DFT results

[HSE06 on r2SCAN geometries] amorphous In-Zn-O with In:Zn = 1:2, Zn atom (bonded to 4 O; 3.85 Å from the defect) at an O vacancy (charge 0; the missing O was bonded to 1 In and 3 Zn; nearest metals Zn at 1.6 Å, In at 1.6 Å, Zn at 2.2 Å, Zn at 2.8 Å and In at 3.3 Å) (remark: such values missed their lab check; a learned potential made the glass; it may ionize in a larger cell): zinc-67 quadrupolar coupling C_Q = -21.4 MHz
[HSE06 on r2SCAN geometries] amorphous Ga-Zn-O with Ga:Zn = 1:5, Zn atom (bonded to 4 O and 1 H; to 4 O without the defect; 1.78 Å from the defect) at an O vacancy holding one H (charge +1; as H on metal; the missing O was bonded to 1 Ga and 3 Zn; nearest metals Zn at 1.9 Å, Ga at 2.0 Å, Zn at 2.0 Å, Zn at 2.4 Å and Zn at 3.1 Å) (remark: such values missed their lab check; a learned potential made the glass): zinc-67 quadrupolar coupling C_Q = 21.2 MHz